Simulation summary

formula & symmetry & system & theory & remark & result \\
\hline
ordered crystalline IGZO & - & neutral O-site vacancy (on the site with bonds of Zn 1.98, In 2.15, In 2.17, In 2.17 Å), net charge 0 & DFT-r2SCAN & this method missed its lab check & formation energy referenced to half an isolated O$_2$ molecule 4.37 eV \\
tetragonal Sr$_3$BN$_3$ & P4/mmm, no. 123 & Be replacing B, in the growth that favours it most & r²SCAN with HSE06 band edges & - & midgap formation energy 0.02 eV \\
monoclinic MgZr$_2$F$_{10}$ & C2/c, no. 15 & neutral Mg-site vacancy, Mg-rich & DFT-r2SCAN & - & formation energy 13.8 eV \\
tetragonal Ga$_2$SiS & I$\bar{4}$2d, no. 122 & Mn replacing Ga, in the growth that favours it most & r²SCAN with HSE06 band edges & - & formation energy at the VBM for charge state -1 2.21 eV; formation energy at the VBM for charge state -2 4.63 eV \\
indium phosphide & - & complex of an In-site vacancy and S replacing P & DFT-r2SCAN & S_P–v_In(+1) can rearrange into a lower defect; S_P–v_In can rearrange into a lower defect; v_In(0) can rearrange into a lower defect; the host may rearrange around v_In(0); v_In can rearrange into a lower defect & association energy for S$_{\mathrm{P}}^{+1}$ + V$_{\mathrm{In}}^{0}$ ⇌ (S$_{\mathrm{P}}$–V$_{\mathrm{In}}$)$^{+1}$ (energy released on pairing) 0.47 eV \\
Sc$_{0.877}$In$_{0.123}$N & Fm$\bar{3}$m, no. 225 & chemically disordered alloy & DFT-r2SCAN & - & formation enthalpy -1.9 eV per atom \\
Ti$_{2.25}$Zr$_{0.75}$Si & P4$_2$/n, no. 86 & chemically disordered alloy & DFT-r2SCAN & - & E$_{mix}$ 36.2 meV atom⁻¹; mixing enthalpy interaction parameter 0.257 eV per shared site; density ρ 4.85 g/cm^3; excess volume over the linear Vegard interpolation between end members 0.6 % \\
tetragonal Ga$_2$GeSe & I$\bar{4}$2d, no. 122 & Pr replacing Ga & DFT-HSE06 & 4f levels left out & (+2/+1) level relative to the valence band maximum 0.36 eV; (+2/+1) level's depth below the conduction band minimum 0.84 eV; (+1/0) level relative to the valence band maximum 0.37 eV; (+1/0) level's depth below the conduction band minimum 0.83 eV \\
monoclinic PtSnSe$_4$ (1 0 0) surface & C2/m, no. 12 & Se-terminated, with Se and PtSn beneath, from the bulk band edges & r²SCAN+rVV10 & - & valence band maximum below the vacuum level 5.5 eV \\
zinc-blende aluminum nitride & - & Si replacing Al, in the growth that favours it most & r²SCAN with HSE06 band edges & - & formation energy at the VBM for charge state +1 -3.25 eV; formation energy at the VBM for charge state 0 1.22 eV \\
monoclinic AgAuTeSe$_3$ & P2$_1$/m, no. 11 & Cl replacing Se, site 2e at 0.4 0.25 0.35 & r²SCAN+rVV10 with HSE06 band edges & further charges may be stable & (+1/0) level relative to the valence band maximum 0.20 eV; (+1/0) level's depth below the conduction band minimum 0.02 eV \\
tetragonal magnesium germanium nitride & I$\bar{4}$2d, no. 122 & N-site vacancy & r²SCAN with HSE06 band edges & - & no. of unpaired electrons for defect charge +3 0.00; no. of unpaired electrons for defect charge +2 1; no. of unpaired electrons for defect charge +1 0.00; no. of unpaired electrons for defect charge 0 1; no. of unpaired electrons for defect charge -1 0.00 \\